| Compound | Symmetry | Functional | Remark | Result |
|---|---|---|---|---|
| monoclinic Na2DyHoS4 | P2/m | DFT-HSE06 | 4f levels left out | calculated direct band gap 3.21 eV |
| La6In5Ge | Cmmm | DFT-r2SCAN | - | avg. Bader vol. (La) 25.7 Å3; avg. Bader vol. (In) 34.3 Å3; avg. Bader vol. (Ge) 33.1 Å3 |
| orthorhombic K2CuNbSe4 | Fddd | DFT-HSE06 | - | calculated direct band gap 2.68 eV; calculated E_g^SOC 2.48 eV |
| rhombohedral Nb3W2Mo2 | R-3m | DFT-r2SCAN | - | partial DOS of Nb 4d states at E_F per eV and Nb atom 0.41; partial DOS of W 5d states at E_F per eV and W atom 0.35; partial DOS of Mo 4d states at E_F per eV and Mo atom 0.33 |
| hexagonal LaYPd4In2 | P-6m2 | DFT-r2SCAN | - | volume per atom 21.1 Å³/atom |
| orthorhombic VCoB | Pmma | DFT-r2SCAN | - | per-atom electron population of the occupied V(3d) states 3.9; occupied V 3d band centre relative to E_F -2.63 eV; per-atom electron population of the occupied Co(3d) states 7.7; occupied Co 3d band centre relative to E_F -2.83 eV; per-atom electron population of the occupied B(2p) states 2.8; occupied B 2p band centre relative to E_F -4.40 eV |
| tetragonal Ba2Pt4AgGa3 | P-4m2 | DFT-r2SCAN | metallic, and in good metals electrons carry most of the heat | K/G 5.76; longitudinal speed of sound 3.30 km s⁻¹; transverse sound velocity 1.24 km s⁻¹; average sound velocity 1.41 km s⁻¹; T_Debye 151 K; minimum phonon thermal conductivity 0.42 W/m·K |
| hexagonal Sc6MnSb2 | P-62m | DFT-r2SCAN | - | density of states at the Fermi energy including spin-orbit interaction 0.46 per eV per atom |
| tetragonal K5O2Cl | I4/mcm | DFT-r2SCAN | - | formation enthalpy -1.40 eV atom⁻¹ |
| cubic rubidium auride | Pm-3m | DFT-r2SCAN | - | nearest-neighbour Rb–Au distance 3.55 Å |
| cubic Cr3B7O13F | F-43c | r²SCAN+U | - | nearest-neighbour B–O distance 1.43 Å; nearest-neighbour Cr–O distance 2.05 Å; nearest-neighbour Cr–F distance 3.02 Å |
| tetragonal Hf4MnBi2 | I4/mcm | DFT-r2SCAN | - | D(E_F) 0.48 per eV per atom |
| triclinic C19H13NO | P-1 | r²SCAN+rVV10 | - | electric field gradient (EFG) V_zz at oxygen nuclei -15.8 ×10²¹ V/m²; EFG asymmetry (O) 0.12; absolute value of eQV_zz/h at the oxygen nucleus 9.76 MHz; max. NQR freq. (O) 2.92 MHz; electric field gradient (EFG) V_zz at nitrogen nuclei -8.49 ×10²¹ V/m²; EFG asymmetry (N) 0.03 |
| tetragonal SrNiRuB2 | I-4m2 | DFT-r2SCAN | - | modulus of rigidity 64.0 GPa; modulus of elasticity 159 GPa; transverse contraction ratio 0.24; theoretical density 5.94 g cm⁻³; bulk modulus B 94.8 GPa; Ranganathan–Ostoja-Starzewski anisotropy index 1.4 |
| orthorhombic V6W5Al | Immm | DFT-r2SCAN | - | modulus of rigidity 88.0 GPa; modulus of elasticity 235 GPa; transverse contraction ratio 0.34; theoretical density 12 g cm⁻³; bulk modulus B 239 GPa; Ranganathan–Ostoja-Starzewski anisotropy index 0.14 |
| tetragonal CaLaAu4 | I-4m2 | DFT-r2SCAN | - | volume per atom 24.6 Å³/atom |
| monoclinic Sb3PoBr7 | Cm | r²SCAN+rVV10 | - | energy above the ground-state hull 36 meV atom⁻¹; atomisation energy per atom 2.48 eV atom⁻¹; theoretical density 5.00 g cm⁻³; formation enthalpy with spin-orbit coupling -0.529 eV atom⁻¹ |
| rhombohedral Li3Ce3TiS8 | R-3m | DFT-r2SCAN | - | avg. Bader vol. (Li) 3.9 Å3; avg. Bader vol. (Ce) 20.2 Å3; avg. Bader vol. (Ti) 9.3 Å3; avg. Bader vol. (S) 31.7 Å3 |
| orthorhombic MgNiGa | Imma | DFT-r2SCAN | metallic, and in good metals electrons carry most of the heat | K/G 1.62; longitudinal speed of sound 5.87 km s⁻¹; transverse sound velocity 3.42 km s⁻¹; average sound velocity 3.79 km s⁻¹; T_Debye 464 K; minimum phonon thermal conductivity 1.2 W/m·K |
| Ba2InZrTe5 | Cmc21 | r²SCAN+rVV10 | - | average Bader charge of Ba 1.41 e; average Bader charge of In 0.78 e; average Bader charge of Zr 1.62 e; average Bader charge of Te -1.04 e |
| tetragonal TaMoO4 | I41md | r²SCAN+U | - | total magnetic moment per atom 0.17 μB/atom |
| TiCrRuGa | F-43m | DFT-r2SCAN | - | B_0 181 GPa |
| Sr5Mn5O13 | P4/m | r²SCAN+U | - | K/G 1.55; longitudinal speed of sound 6.80 km s⁻¹; transverse sound velocity 4.00 km s⁻¹; average sound velocity 4.44 km s⁻¹; T_Debye 572 K; minimum phonon thermal conductivity 1.5 W/m·K |
| tetragonal BaYF5 | P4/mmm | DFT-r2SCAN | - | energy above the ground-state hull 31 meV atom⁻¹; atomisation energy per atom 5.87 eV atom⁻¹; theoretical density 5.40 g cm⁻³ |
| trigonal CaLaMg2Ge2 | P-3m1 | DFT-r2SCAN | - | avg. Im ε_inter for λ from 800 to 2500 nm 13 |
| monoclinic C5H4O4N2 | P21 | DFT-HSE06 | - | calculated band gap 2.82 eV |
| KMnP4O12 | C2/m | r²SCAN+U | - | avg. Bader vol. (K) 20.5 Å3; avg. Bader vol. (Mn) 7.7 Å3; avg. Bader vol. (P) 2.9 Å3; avg. Bader vol. (O) 16.6 Å3 |
| Sr9In3N2 | P-3m1 | DFT-r2SCAN | - | calculated band gap 0.00 eV |
| tetragonal lead(II) zirconate | I4/mcm | DFT-r2SCAN | - | m*_DOS (electrons) 0.55 m_e; effective conduction band density of states (300 K) 1e+19 cm^-3; energy offset of the second conduction band from the first 1.04 eV; hole effective mass 0.84 m_e; hole density-of-states effective mass 0.85 m_e; N_V (300 K) 2e+19 cm^-3 |
| Ba4SnS5 | I4 | r²SCAN+rVV10 | - | energy offset between the first and second valence bands 0.86 eV |
| orthorhombic Li13Si4 | Pbam | DFT-r2SCAN | - | ρ × λ (worst axis) 158 ×10⁻¹⁶ Ω m² |
| tetragonal VCrRu | P4/nmm | DFT-r2SCAN | With all its spins parallel, the crystal lies 65 meV per spin above this order in r2SCAN, which is far less than in the model. So its spins don't follow the model, and none of these values can be relied on | T_N 1300 K; mean-field transition temperature T_MF 2500 K; paramagnetic Curie temperature θ_p -3670 K; bandwidth of the spin-wave dispersion 1110 meV; largest spin-wave velocity 220 km s⁻¹; lowest magnon velocity 90 km s⁻¹ |